Computed values

DFT (r2SCAN) run on SrSnGe in P6₃/mmc finished: spectral reflectance R(λ) at 450 nm = 50 %, spectral reflectance R(λ) at 550 nm = 46 %, spectral reflectance R(λ) at 633 nm = 47 %, spectral reflectance R(λ) at 650 nm = 46 %
DFT (r2SCAN) run on Ca₂Rh₃IrGa₄ in P4̄m2 finished: spectral reflectance R(λ) at 450 nm = 56 %, spectral reflectance R(λ) at 550 nm = 60 %, spectral reflectance R(λ) at 633 nm = 63 %, spectral reflectance R(λ) at 650 nm = 63 %
DFT (r2SCAN) run on La₂Ir₄Sb₃As in P4̄m2 finished: spectral reflectance R(λ) at 450 nm = 42 %, spectral reflectance R(λ) at 550 nm = 43 %, spectral reflectance R(λ) at 633 nm = 47 %, spectral reflectance R(λ) at 650 nm = 47 %
DFT (r2SCAN) run on Zr₂Pd₂P₃ in C2/m finished: spectral reflectance R(λ) at 450 nm = 45 %, spectral reflectance R(λ) at 550 nm = 49 %, spectral reflectance R(λ) at 633 nm = 50 %, spectral reflectance R(λ) at 650 nm = 51 %
DFT (r2SCAN) run on LiAg2Ge in Fm-3m finished: spectral reflectance R(λ) at 450 nm = 42 %, spectral reflectance R(λ) at 550 nm = 31 %, spectral reflectance R(λ) at 633 nm = 52 %, spectral reflectance R(λ) at 650 nm = 65 %
DFT (r2SCAN) run on ScPd₃In₂ in P3̄m1 finished: spectral reflectance R(λ) at 450 nm = 40 %, spectral reflectance R(λ) at 550 nm = 45 %, spectral reflectance R(λ) at 633 nm = 47 %, spectral reflectance R(λ) at 650 nm = 50 %
DFT (r2SCAN) run on Y2RhIr in P4/mmm finished: spectral reflectance R(λ) at 450 nm = 32 %, spectral reflectance R(λ) at 550 nm = 49 %, spectral reflectance R(λ) at 633 nm = 60 %, spectral reflectance R(λ) at 650 nm = 62 %
DFT (r2SCAN) run on Mn6Si2B in P-62m finished: spectral reflectance R(λ) at 450 nm = 46 %, spectral reflectance R(λ) at 550 nm = 51 %, spectral reflectance R(λ) at 633 nm = 53 %, spectral reflectance R(λ) at 650 nm = 53 %